Simulation summary

2H-MoS2 (P63/mmc) | HSE06 | computed energy band gap 1.44 eV